{"formula": "HfMoN", "sg": "P4/nmm", "xc": "r2SCAN", "enthalpy of formation [eV per atom]": -1.30}
{"formula": "Ge2K2O7Pb2", "sg": "P-3", "xc": "r2SCAN", "enthalpy of formation [eV per atom]": -1.76}
{"formula": "Cs3Bi (cesium bismuthide)", "sg": "Fm-3m", "xc": "r²SCAN+rVV10", "enthalpy of formation [eV per atom]": -0.54}
{"formula": "C2Cr4GaZn", "sg": "P-6m2", "xc": "r2SCAN", "enthalpy of formation [eV per atom]": -0.04}
{"formula": "V2P (divanadium phosphide)", "sg": "Pnma", "xc": "r2SCAN", "enthalpy of formation [eV per atom]": -0.87}
{"formula": "Ca(BrO3)2·H2O", "sg": "P2_1/c", "xc": "r²SCAN0", "enthalpy of formation [eV per atom]": -0.75}
{"formula": "MgBeS2", "sg": "I-42d", "xc": "r²SCAN+rVV10", "enthalpy of formation [eV per atom]": -1.39}
{"formula": "S2Sc4Si", "sg": "R-3m", "xc": "r2SCAN", "enthalpy of formation [eV per atom]": -1.36}